short-circuited Mo(110)/Hf0.5Zr0.5O2(001)/Mo(110) capacitor with a polar Pca2_1 film, 8 cation planes thick, ordered alloy, bcc Mo strained to fit the film, abrupt single-domain model, polarization counted from cubic fluorite, with V in place of all the outermost cations and 1/2 O added for each outermost cation at its top interface, polarized away from the top interface, at the interface that the polarization points toward by r2SCAN+rVV10 (remark: not checked against measurements; the film reconstructed here) => surface density of contacts between the film's Zr and the electrode's Mo 13.9 per nm², minimum Zr(film)–Mo(electrode) interatomic distance d_min 2.81 Å, interatomic distance averaged over Zr(film)···Mo(electrode) contacts 3.19 Å